Calculated properties

Formula	Space group	Case	Method	Remark	Energy of Mn²⁺'s emission from r2SCAN+U [eV]
BeCaCdF₄O₄Se	I4̄m2, #119	-	r2SCAN+U, scaled to measurement	-	2.64
ZnBeF4	Pnma	-	r2SCAN+U, scaled to measurement	-	2.01
As₃O₁₂SbSr₂	C2/m, #12	ion: Mn2+, site: Sr	r2SCAN+U, scaled to measurement	-	2.53
forsterite (Mg₂O₄Si)	-	-	r2SCAN+U, scaled to measurement	-	1.94
FHfLaMgO₅Sr	P2₁, #4	-	r2SCAN+U, scaled to measurement	-	1.59
CaO₅Te₂	P2₁/c, #14	-	r2SCAN+U, scaled to measurement	-	2.05
B₈CdO₁₄Sr	Pmn2₁, #31	ion: Mn2+, site: Cd	r2SCAN+U, scaled to measurement	-	2.35
CaGaInO₄	P4₁22, #91	-	r2SCAN+U, scaled to measurement	-	1.61
ordered Mg₀.₇₅Zn₀.₂₅O	I4/mmm, #139	-	r2SCAN+U, scaled to measurement	-	1.70
BeF₄LuO₄PZn	Pmma, #51	-	r2SCAN+U, scaled to measurement	-	2.42
BaCaCdGa₂GeO₈	P3, #143	-	r2SCAN+U, scaled to measurement	-	2.34
SrLaZnNbO6	P21	-	r2SCAN+U, scaled to measurement	-	1.50
spinel CaS₄Y₂	-	-	r2SCAN+U, scaled to measurement	-	2.57
F₁₂LiMg₂Na₃Zn₂	I4₁/acd, #142	-	r2SCAN+U, scaled to measurement	-	1.86
AgAsO₆Sr₃	R3̄c, #167	-	r2SCAN+U, scaled to measurement	relaxed in a mixed state, so perhaps too high	2.05
Zn2TiGeO6	R3	-	r2SCAN+U, scaled to measurement	-	1.89
As₂CaO₆	P3̄1m, #162	-	r2SCAN+U, scaled to measurement	-	2.43
Mg₂S₄Sn	Pnma, #62	-	r2SCAN+U, scaled to measurement	-	1.66
B₂O₆TiZn	R3̄, #148	-	r2SCAN+U, scaled to measurement	-	1.83
O₄Sc₂Sr	Cmcm, #63	-	r2SCAN+U, scaled to measurement	-	1.66
MgO₄SiZn	Imma, #74	ion: Mn2+, site: Mg	r2SCAN+U, scaled to measurement	-	1.69
CaCdBe2F8	I-4	-	r2SCAN+U, scaled to measurement	-	2.60